According to TASK, a molybdenum vacancy near the interface of amorphous HfO2 on monolayer MoS2 (depth 3.0 Å in the MoS2 monolayer from interface 1, 6 S neighbours) (remark: one site in one model; a metastable level in HSE06; the carrier is trapped on other atoms nearby; not converged with the cell's size; the same calculation in HSE06 missed its lab check) has an Et − EV (-1/-2, ML MoS2) of 1.44 eV. According to HISS, an O DB with two Al back bonds near the amorphous Al2O3/monolayer MoS2 interface (1.3 Å deep in a-Al2O3, measured from interface 1) (remark: one site in one model; a metastable level in HSE06; the defect moves or rebonds away from this site; the same calculation in HSE06 missed its lab check) has an Et − EV (0/-1, ML MoS2) of 0.53 eV. At the TASK level, an S vacancy with added Cl near the interface of amorphous SiO2 on monolayer MoS2 (1.5 Å into the monolayer MoS2 from interface 1) (remark: one site in one model; one charge is only metastable; the same calculation in HSE06 missed its lab check) shows an Et − EV (0/-1, ML MoS2) of 1.99 eV.